Calculated properties

hydroxylated m-HfO2(-111) with terminal and bridging OH coverages of 2.3 and 2.3 nm⁻², surface Hf atom (bonded to 6 O, and to F of the adsorbate; 1.6 Å below the adsorbate-free surface's top heavy atom) beside intact adsorbed SiF2, coverage 0.76 per nm² by PBEsol ΔSCF on r2SCAN+rVV10 geometries (remark: its lab check passed, but had no case like this; less sure for a transition metal in a compound) => core-level Hf 4f7/2 binding-energy shift (relative to the substrate's own line) 0.38 eV